Simulation summary

According to PBE, the magnesium zirconium nitride MgZrN2 in R-3m, no. 166 has a formation energy of -1.39 eV atom⁻¹. At the PBEsol level, the titanium niobium carbide TiNb2C3 in Immm, no. 71 shows a formation energy of -0.77 eV atom⁻¹. According to LDA, the indium gallium aluminum antimonide In5GaAl2Sb8 in Imm2, no. 44 has a formation energy of -0.09 eV atom⁻¹. At the PBE+D3(BJ) level, GaAl4As2P3 in P1 (remark: doubtful: it includes the strain energy of another functional's geometry) shows a formation energy of -0.51 eV atom⁻¹.